Simulation summary

We ran r2SCAN on Ti<sub>3</sub>Si (space group Cmcm) and found that its formation enthalpy is -0.47 eV/atom. When GaC (space group C2) is calculated with r2SCAN+rVV10, the formation enthalpy is 0.04 eV/atom. We ran r2SCAN on VCr<sub>2</sub>Cu (space group P4/mmm) and found that its formation enthalpy is 0.23 eV/atom. When K<sub>2</sub>Zn<sub>3</sub>Po<sub>4</sub> (space group P4<sub>2</sub>/mcm) (non-spin-polarized) is calculated with r2SCAN, the formation enthalpy is -0.60 eV/atom. When CsRb<sub>2</sub>I<sub>2</sub> (space group P-3m1) is calculated with rev-vdW-DF2, the formation enthalpy is -1.20 eV/atom. When HfTiON2 (space group Ibca) is calculated with r2SCANh, the formation enthalpy is -2.28 eV/atom. We ran r2SCAN on BaWCu2 (space group Pmma) and found that its formation enthalpy is 0.06 eV/atom. When PtTiF<sub>7</sub> (space group Ccce) is calculated with r2SCAN+rVV10, the formation enthalpy is -2.46 eV/atom.